WZn2O4 [C2/c, No. 15] by r2SCAN+U => bulk modulus 92 GPa
FeBiCs4O6 [Amm2, No. 38] by r2SCAN+U => bulk modulus 45 GPa